DFT results

With HISS, we obtain for extra H atom at an interstitial site near the amorphous Al2O3/amorphous SiO2 interface (host a-SiO2, depth from interface 1: 5.1 Å, bonded neighbors: 1 O at q = +1, 1 Si at q = -1) (remark: one site in one model; its depth differs with its charge; the same calculation in HSE06 missed its lab check) a trap energy ET − EV for the +1/-1 transition, with respect to the a-Al2O3 valence band of 4.46 eV.